compound  symmetry  case  method  remark  result
bixbyite Sc2O3  -  N_i center  r2SCAN with HSE06 band edges  a lower state may be missing; the guest may have taken a host atom's site; the host's gap may be too narrow  transition level above valence band (-1/-3) 3.38 eV; transition level below conduction band (-1/-3) 2.31 eV
tetragonal ZnMgSe2  P-4m2  W_i center, ordered alloy  r2SCAN+rVV10 with HSE06 band edges  a lower state may be missing; spin-orbit coupling matters here, and is left out; less sure for a partly filled d or f shell; a charge may not be stable; the host's gap may be too narrow  transition level above valence band (+1/0) 2.56 eV; transition level below conduction band (+1/0) 0.38 eV; transition level above valence band (0/-1) 2.80 eV; transition level below conduction band (0/-1) 0.14 eV
zincblende CdTe  -  Mo_Cd center  DD-RSH-CAM  spin-orbit coupling matters here, and is left out; less sure for a partly filled d or f shell  transition level above valence band (+2/+1) 0.41 eV; transition level below conduction band (+2/+1) 1.56 eV; transition level above valence band (+1/0) 0.99 eV; transition level below conduction band (+1/0) 0.97 eV; transition level above valence band (0/-1) 1.84 eV; transition level below conduction band (0/-1) 0.12 eV
cubic Al3InP4  P-43m  Cr_Al center, ordered alloy  r2SCAN with HSE06 band edges  less sure for a partly filled d or f shell; a charge may not be stable; the host's gap may be too narrow; this method missed its lab check  transition level above valence band (-1/-2) 2.34 eV; transition level below conduction band (-1/-2) 0.06 eV
zinc-blende InP  F-43m  Sb on In's site, net spin 0 μB at charge +2 and 1 μB at charge +1  DD-r2SCAN  -  transition level above valence band (+2/+1) 0.83 eV; transition level below conduction band (+2/+1) 0.65 eV
trigonal Te  -  W_i center  DFT-HSE06  an unsure finite-size correction; a lower state may be missing; spin-orbit coupling matters here, and is left out; less sure for a partly filled d or f shell; a charge may not be stable; this method missed its lab check  transition level above valence band (+3/+1) 0.15 eV; transition level below conduction band (+3/+1) 0.47 eV
orthorhombic Si2CN4  Aea2  Ta_i center  G0W0@r2SCAN + r2SCAN relaxation energies  a lower state may be missing; spin-orbit coupling matters here, and is left out; less sure for a partly filled d or f shell; an unsure finite-size correction; the carriers may be the host's own; a charge may not be stable; the host's gap may be too narrow; not converged with the cell's size; not checked against measurements  transition level above valence band (-1/-3) 5.97 eV
wurtzite BeO  P63mc  interstitial Ar  DFT-HSE06  the carriers may be the host's own; a lower state may be missing; the host's gap may be too narrow; the guest may have taken a host atom's site; this method missed its lab check  transition level above valence band (+2/0) 3.31 eV; transition level below conduction band (+2/0) 6.26 eV
diamond cubic Si  Fd-3m  C on Si's site next to S on Si's site, net spin 1 μB at charge +1 and 0 μB at charge 0  HISS  this method missed its lab check  transition level above valence band (+1/0) 0.68 eV; transition level below conduction band (+1/0) 0.74 eV
cubic Al4Sb3As  P-43m  Se_As center, ordered alloy  DD-RSH-CAM + a hydrogenic model with r2SCAN's band mass  spin-orbit coupling matters here, and is left out; this method missed its lab check  transition level above valence band (+1/0) 1.45 eV; transition level below conduction band (+1/0) 0.02 eV
hexagonal La2O3  P-3m1  Ti on La's site, net spin 0 μB at charge -1 and 1 μB at charge -2  DFT-r2SCAN  the spin is unsure; this method missed its lab check  transition level above valence band (-1/-2) 4.10 eV; transition level below conduction band (-1/-2) 0.12 eV
triclinic Ge4SeS3  P-1  O_Se center, ordered alloy  r2SCAN+rVV10 with HSE06 band edges  a charge may not be stable  transition level above valence band (0/-2) 1.57 eV; transition level below conduction band (0/-2) 0.05 eV
β-Ga2O3  -  Be_Ga–V_O pair, CN(Ga site) = 6 O at 2.00 Å on average, CN(O site) = 3 Ga at 1.87 Å on average, total moment 1 μ_B in the 0 charge state and 0 μ_B in the -1 charge state, using the metastable structure of the 0 charge state  HISS  one charge is never the lowest (negative U); this method missed its lab check  transition level above valence band (0/-1) 3.04 eV; transition level below conduction band (0/-1) 2.35 eV
Ta3N5  Cmcm  Se on N's site, on the 8f site with 3 Ta neighbours at a mean 2.01 Å  DD-RSH-CAM + a hydrogenic model with r2SCAN's band mass  this method missed its lab check  transition level above valence band (+1/0) 2.31 eV; transition level below conduction band (+1/0) 0.00 eV
interstitial Co in amorphous GeS2  -  mean over the most stable site of each cell  PBEsol on r2SCAN geometries  not checked against measurements; a learned potential made the glass; the guest binds to a flaw of the glass in some cells; charge or spin leaves the guest in some cells; an electronic state is unsure; this method may prefer other sites; inside a band  transition level above valence band (+3/+2) -0.80 eV
2H-MoSe2  P63/mmc  Pd on Mo's site  G0W0@r2SCAN + r2SCAN+rVV10 relaxation energies  less sure for a partly filled d or f shell; a doubtful quasiparticle; not converged with the cell's size; not checked against measurements  transition level above valence band (+1/0) 0.22 eV
tetragonal AlInP2  P-4m2  Ru_Al center  G0W0@r2SCAN + r2SCAN relaxation energies  less sure for a partly filled d or f shell; not converged with the cell's size; not checked against measurements  transition level above valence band (+1/0) 0.96 eV
monoclinic BiSbTe3  P2/m  Co_Bi center, ordered alloy  r2SCAN+rVV10 with HSE06 band edges  an unsure finite-size correction; spin-orbit coupling matters here, and is left out; less sure for a partly filled d or f shell; a charge may not be stable; this method missed its lab check  transition level above valence band (-1/-2) 0.41 eV; transition level below conduction band (-1/-2) 0.19 eV
interstitial In in a-SiCN:H with 21 at.% H  -  mean over the most stable site of each cell  r2SCAN+rVV10 on r2SCAN geometries  not checked against measurements; the glass is a bond-switching model; the guest binds to a flaw of the glass in some cells  transition level above valence band (+3/+1) 0.18 eV
monoclinic Al7BN8  Cm  Ba_B center, ordered alloy  DD-RSH-CAM  not converged with the cell's size; this method missed its lab check  transition level above valence band (+3/+2) 0.54 eV; transition level below conduction band (+3/+2) 5.35 eV; transition level above valence band (0/-1) 1.44 eV; transition level below conduction band (0/-1) 4.46 eV
zircon-type HfSiO4  -  Sb_Hf center, spin-polarized, total moment 1 μB at charge state -2 and 0 μB at charge state -3  DFT-r2SCAN  one charge is never the lowest (negative U); this method missed its lab check  transition level above valence band (-2/-3) 5.61 eV; transition level below conduction band (-2/-3) 0.39 eV
CuAu-ordered GaAlAs2  P-4m2  interstitial Si, an ordered alloy  DFT-HSE06  a lower state may be missing; a charge may not be stable; this method missed its lab check  transition level above valence band (0/-2) 1.74 eV; transition level below conduction band (0/-2) 0.11 eV
monoclinic HfO2  P21/c  Ba on Hf's site next to N on O's site, in its lowest form at each charge  DFT-HSE06  not checked against measurements  transition level above valence band (+3/+2) 1.27 eV; pressure coefficient of the transition level's height above the valence band (+3/+2) -16 meV/GPa; pressure coefficient of the transition level's depth below the conduction band (+3/+2) 16 meV/GPa
zircon (ZrSiO4)  -  Cl_i center  G0W0@r2SCAN + r2SCAN relaxation energies  a lower state may be missing; the carriers may be the host's own; a charge may not be stable; the host's gap may be too narrow; not converged with the cell's size; not checked against measurements  transition level above valence band (-1/-2) 6.51 eV